Computed values

According to r2SCAN meta-GGA, an O atom (bonded to 1 Ga and 2 Zn; 3.70 Å from the defect) at interstitial H (charge -1; as a hydroxyl; nearest metals Ga at 2.4 Å, Zn at 2.5 Å, Zn at 2.9 Å, Zn at 2.9 Å and Ga at 3.1 Å) in amorphous InGaZnO₄ generated with a cooling rate of 3 K/ps (remark: such values missed their lab check; a learned potential made the glass; metals trap two of the electrons, and in HSE06 such forms are almost never as stable as charge +1) has a quadrupole coupling C_Q of ¹⁷O of 3.49 MHz and a field-gradient asymmetry η of 0.43.